PBE run on MgRuPBi [R3m] finished: formation energy from the elements = -0.06 eV per atom